First-principles data

## α-antimony tritelluride, Sn at the Sb position (Sn_Sb)
HSE06 results
distance from the Sn atom to its nearest neighbour, Te (charge -1): 3.05 Å
displacement of the Sn atom from the lattice site (charge -1): 0.04 Å